Calculated properties

formula, case, functional, remark, result
"one Cd atom on free-standing monolayer h-BN with a 21.8° tilt boundary of pentagons and heptagons, with N-N bonds", at the transition state for passing through, r2SCAN+rVV10, -, height above the sheet's mid-plane 0.05 Å; Bader charge of Cd 1.05 e; Hirshfeld moment of Cd 0.00 μB; net spin moment 0.0 μB; shortest Cd-N distance 1.99 Å; shortest Cd-B distance 2.32 Å
Pb single atom on defective free-standing 1H-WSe2 monolayer with a four-atom vacancy (1 W + 3 neighbouring Se) cut from the upper side, transition-state structure for through-plane migration across the sheet, r2SCAN+rVV10, -, height above the sheet's mid-plane -0.86 Å; Bader charge of Pb 0.46 e; Hirshfeld moment of Pb 0.00 μB; net spin moment 0.0 μB; shortest Pb-Se distance 2.67 Å; shortest Pb-W distance 2.82 Å
Ca single atom on defective free-standing 1H-MoSe2 monolayer with a four-atom vacancy (1 Mo + 3 neighbouring Se) cut from the upper side, "adatom arriving from the upper side, at its relaxed position", r2SCAN+rVV10, this method missed its lab check, height above the sheet's mid-plane 1.00 Å
lone F atom on freestanding monolayer h-BN hosting a 21.8° tilt boundary of 5–7 rings with homonuclear N–N bonds, "deposited from below, landing site, relaxed defect's faces inequivalent (one called upper)", r2SCAN+rVV10, -, height above the sheet's mid-plane -1.96 Å; Bader charge of F -0.85 e; magnetic moment in the PAW sphere of F 0.02 μB; shortest distance from the guest F to the sheet's B 1.41 Å; largest displacement of an atom of the sheet 0.59 Å; net spin moment 1 μB
"Ca/1T-SnS2 monolayer with one upper-face S monovacancy (one Ca atom, no substrate)", "adatom arriving from the upper side, at its relaxed position", r2SCAN+rVV10, this method missed its lab check, height above the sheet's mid-plane 2.56 Å